crystal & symmetry & system & functional & remark & result \\
\hline
hydrogen interstitial close to the amorphous Al2O3/amorphous SiO2 interface & - & site in a-SiO2 at 0.3 Å from interface no. 2, bound to 1 O in the +1 state and to 1 Al in the -1 state & DFT-HSE06 & one site in one model; this method missed its lab check; includes rebonding & total mass-weighted displacement, +1/-1 14.3 amu^½ Å \\
trisilylamine adsorbed on amorphous Si3N4 with 4.3 NH2 and 4.3 NH per nm² & - & molecular adsorbate, areal density 0.86 nm⁻² & ωB97M-V//r2SCAN+rVV10 & not checked against measurements; one small patch, and a learned potential made the glass; the surface is metastable, as it has a lower form & adsorption energy E_ads (negative = exothermic) -0.79 eV \\
clean copper (111) surface & - & reaction AlMe3 → AlMe2* + Me* (AlMe3 = trimethylaluminium), 0.88 nm² supercell & r2SCAN+rVV10 & this method missed its lab check on barriers; a lower path may exist & energy barrier with respect to the adsorbed state 0.18 eV; ΔE_TS (vs. separated reactants) -0.92 eV \\
amorphous InGaZnO4 of low density (5.24 g/cm³) & - & O atom (bonded to 2 In and 1 Zn; to 3 In and 1 Zn without the defect; 2.35 Å from the defect) at an O vacancy (charge +2; the missing O was bonded to 2 In and 2 Zn; nearest metals In at 2.0 Å, Zn at 2.2 Å, Zn at 2.3 Å, Ga at 3.4 Å and Ga at 3.8 Å) & DFT-r2SCAN & not checked against measurements; a learned potential made the glass; includes a lasting rearrangement of the glass; without the cell's charged background, about 0.2 eV higher per unit of positive charge; with the core hole its sign may differ & O 1s XPS binding energy shift (initial-state approximation) referenced to the mean of all O sites in the defect-free film 0.51 eV; initial-state chemical shift of the O 1s XPS binding energy from the same atom's defect-free value 0.67 eV \\
3C-SiC (F-43m) with Al on 0.926% of the C sites (4.5×10²⁰ cm⁻³) & - & periodic array of neutral dopants, at the undoped r2SCAN lattice, no spin-orbit coupling & DFT-r2SCAN & not checked against measurements & net magnetic moment per dopant 1 Bohr magnetons; on-site magnetic moment of aluminum 0.13 Bohr magnetons; magnetic moment on the neighbours of Al 0.19 Bohr magnetons \\
a (100) superlattice of rutile TiO2 and ZrO2 & - & 3 and 3 cation planes in turn, stress-free, space group P2, the ideal rutile cell's axes, single domain at 0 K and fixed strain & DFT-PBEsol & the same calculation in r2SCAN+rVV10 missed its lab check; the cell is polar, so this may be a frozen ferroelectric's response; undoped rutile TiO2 comes out much too soft & dielectric constant perpendicular to the layers from a finite difference between ±1 MV/cm 45.0; field-induced out-of-plane polarization at 1 MV/cm 3.90 μC/cm²; out-of-plane ESD at 1 MV/cm 1.95 J/cm³ \\
AlMe3 adsorbed on bare Ge(100), with buckled dimers (p(2×2)) & - & coverage 0.78 per nm², reacted: split into AlC2H6 (on Ge) and CH3 (on Ge), 1 Al-C bond opened & ωB97M-V//r2SCAN+rVV10 & the same calculation in r2SCAN+rVV10 missed its lab check; counts from the monomer, though the vapour can be largely dimers; other products may be lower & reactive adsorption energy relative to the gas-phase molecule (negative = exothermic) -2.02 eV \\
an antiparallel bilayer of SnS2 in AbC AcB stacking & - & at +4% biaxial strain, sites lettered from the bottom, anions in capitals & HSE06 on r2SCAN+rVV10 geometries & not checked against measurements & vacuum-aligned VBM (upper-side vacuum as zero, at 0.43 of the Γ-to-K path) -7.438 eV; VBM weight on layer 1 from the bottom 49 %; VBM weight on layer 2 from the bottom 51 %; CBM at M vs. vacuum (top surface) -5.219 eV; fraction of the CBM probability density in layer 1 from the bottom 38 %; fraction of the CBM probability density in layer 2 from the bottom 62 % \\
a stack of α-In2Se3 (fourfold side up), α-In2Se3 (fourfold side down) and α-In2Se3 (fourfold side down) (bottom to top) in AcBbA CbBaC AbBcA stacking & - & sites lettered from the bottom, anions in capitals & DFT (LDA) & not checked against measurements; rough, as the gap is nearly or fully closed & distance between neighboring atomic planes at the interface of layers 1 and 2 from the bottom 2.810 Å; distance between neighboring atomic planes at the interface of layers 2 and 3 from the bottom 2.835 Å \\
an isolated pair of neutral H atoms & - & lowest electronic state found, head-on collision, by centre-of-mass energy & scalar-relativistic r2SCAN & not checked against measurements & closest-approach distance at 1 eV 0.3918 Å; closest-approach distance at 3 eV 0.3585 Å; closest-approach distance at 10 eV 0.2852 Å; closest-approach distance at 30 eV 0.192 Å; closest-approach distance at 100 eV 0.0964 Å \\
amorphous indium gallium zinc oxide with an atomic ratio of In:Ga:Zn = 1:1:4 & - & In atom (neighbours O at 2.03, 2.03, 2.08 and 2.12 Å; nearest metal Zn at 3.13 Å; 2.14 Å from the defect) at an O vacancy (charge +1; the missing O was bonded to 1 In and 3 Zn; nearest metals Zn at 1.7 Å, Zn at 1.9 Å, In at 2.1 Å, Zn at 2.5 Å and Ga at 3.6 Å) & HSE06 on r2SCAN geometries & a learned potential made the glass; it may ionize in a larger cell; this form is never the stable one in HSE06 & l = 0 component of the spin population in the atom's PAW augmentation sphere 0.016 electrons; p-projected spin density integrated over the atomic PAW sphere 0.015 electrons; d contribution to the atomic spin moment inside the PAW sphere 0.010 electrons \\
Y4RuCd & F-43m & r2SCAN lattice parameters and atomic positions & r2SCAN + Boltzmann transport with a constant mean free path & this method missed its lab check; the bands' parts of the mean Hall coefficient nearly cancel, so unequal scattering could change even its sign & ordinary R_H at 295 K (low-field limit, negative if electron-like) 1.46 ×10⁻¹⁰ m³/C \\
Si2N2O & Cmc21 & vacancy of Si, net spin 1 μB at charge +1 and 0 μB at charge 0 & DD-r2SCAN & such values missed their lab check & vertical emission energy for radiative electron capture at charge state +1 4.67 eV; vertical photoionisation energy for electron release from charge state 0 6.98 eV; vertical luminescence energy for valence-band hole capture, initial defect charge 0 1.06 eV; vertical excitation energy from the VBM to the defect level, initial charge state +1 3.38 eV \\
the reaction RhCl(PF3)2(g) + 1/6 Al(CH3)3(g) → Rh(s) + 1/6 AlCl3(g) + 2 PF3(g) + 1/2 CH3Cl(g) & - & - & RPBE//rev-vdW-DF2 & this method missed its lab check, putting depositions too far uphill & reaction energy from total electronic energies -0.28 eV; Δ_rG at 200 °C, p_i = 1 bar for every gas -1.35 eV; Δ_rG at 300 °C, p_i = 1 bar for every gas -1.55 eV; Δ_rG at 400 °C, p_i = 1 bar for every gas -1.75 eV \\
the reaction CH3I* → CH3* + I* on Al/Rh-terminated RhAl(110) & - & - & RPBE//rev-vdW-DF2 & not checked against measurements & reaction energy E_rxn, non-interacting separate adsorbates -0.94 eV \\
first intermediate (IM1) of the aqueous Si(OH)3-OSiH3 + H3PO4 reaction (Si–O cleavage, SiO2 cluster model) & - & 3 further explicit waters, etchant at 1 mol/L, associative path; at this point: adduct & B3LYP-D4/C-PCM & - & r(Si–O_leaving) 1.710 Å \\